Simulation summary

crystal, symmetry, functional, reflectivity at 450 nm [%], reflectivity at 550 nm [%], reflectivity at 633 nm [%], reflectivity at 650 nm [%]
Sr₂Rh₄AgSb₃, P4̄m2, DFT (r2SCAN), 48, 51, 51, 51
β-BaZn2As2, I4/mmm, DFT (r2SCAN), 45, 40, 37, 36